trigonal HfSeS (P3m1, no. 156), temp. 300 K
functional: r²SCAN+rVV10
median speed (heat carriers along the best direction): 2.2 km/s
median lifetime (heat carriers along the best direction): 19 ps

monoclinic SrHfGe2O7 (C2, no. 5), temp. 300 K
functional: r²SCAN
median speed (heat carriers along the worst direction): 2.1 km/s
median lifetime (heat carriers along the worst direction): 6.1 ps